DFT results

According to SevenNet-0 (machine-learned potential), GeGa2Te4 (No. 160) (remark: doubtful: it includes the strain energy of another functional's geometry) has an enthalpy of formation of -0.18 eV/atom.
At the PBE+D3(BJ) level, PTaC2 (No. 186) shows an atomic volume of 11.6 Å³ per atom.